DFT results

Within GFN1-xTB (tight binding), rhombohedral ordered Sn0.25Ge0.625Si0.125 [R3m] (-1% equibiaxial strain in (0001)) is found to have an energy relative to the unstrained structure of 1.577 meV per atom and an avg. in-plane stress (+ = tension) of -0.895 GPa.

tetragonal SnZnO2 [P4mm] was studied in LDA+U (remark: doubtful), where its directionally averaged hole effective mass (harmonic mean) equals 1.073 m0.

trigonal CdHgSTe [P3m1] was studied in r2SCAN+SOC, where its lowest zone-center optical phonon frequency (negative if imaginary) equals 20.39 cm⁻¹.

Within PBEsol, rhombohedral MgMnS2 [R3m] (remark: not the ground state) is found to have a directionally averaged hole effective mass (harmonic mean) of 0.470 m0 and a largest local magnetic moment (spin contribution) of 4.281 μB.

WHfSi2 [P-6m2] (on the lattice of WTiSi2) was studied in r2SCAN (remark: without LO-TO splitting), where its ω_max(Γ) equals 450 cm⁻¹.

MnFe2Co2 [Fmmm] was studied in MEAM (force field) (remark: doubtful: it relaxed to a cell whose proportions differ from the given one's by over 8%; without LO-TO splitting), where its ω_max(Γ) equals 282 cm⁻¹.

tetragonal Ni4MnCu3 [I4/mmm] (+1% equibiaxial strain in (001)) was studied in PBE, where its largest local magnetic moment (spin contribution) equals 3.341 μB, its energy relative to the unstrained structure equals 0.896 meV per atom and its avg. in-plane stress (+ = tension) equals 1.226 GPa.

rhombohedral TiAgAl2 [R3m] was studied in LDA, where its density of electronic states g(E) within roughly 0.2 eV on either side of the Fermi level equals 0.686 states/eV per atom and its mean Fermi velocity ⟨vF⟩ equals 2.923 10⁵ m/s.